Simulation summary

Q: What does RPBE on r2SCAN geometries give for an Pt atom occupying an Ni site in amorphous Ni50Ta50 (site-averaged) (remark: not checked against measurements; a learned potential made the glass; only 2 sites gave a value; sites were chosen for an easy hop of the host's atom)?
A: The E_bind to an adjacent Ni vacancy (> 0 for attraction) is 0.27 eV and the activation barrier for a jump into an adjacent vacant Ni site is 1.60 eV.

Q: What does r2SCAN give for Ge on Ni's site in amorphous Ni50Zr50 (mean over sites) (remark: not checked against measurements; a learned potential made the glass; only 2 sites gave a value; sites were chosen for an easy hop of the host's atom)?
A: The E_bind to an adjacent Ni vacancy (> 0 for attraction) is 0.16 eV and the activation barrier for a jump into an adjacent vacant Ni site is 0.61 eV.